r2SCAN+D3(BJ)-ATM predicts that a sheet of AsSBr in P21/m (3 layers) has a calculated lowest direct bandgap of 1.627 eV.

DFT (PBEsol) gives PtPdSi2 in Pmc2_1 a DOS within ~0.2 eV of E_F of 0.241 states/eV per atom.

DFT (PBEsol) gives Cu7AuIn in Imm2 a mass density of 10.68 g/cm³, a mean nearest-neighbour (NN) spacing of 2.548 Å, a unit-cell parameter a of 3.703 Å, a unit cell dimension b of 7.950 Å, a c of 7.990 Å and an average distance from Au to its 12 nearest neighbors of 2.668 Å.

r2SCAN+D3(BJ) gives Nb3Ag2(110) in I4/mmm (9.5 Å slab) a DOS within ~0.2 eV of E_F of 0.651 states/eV per atom.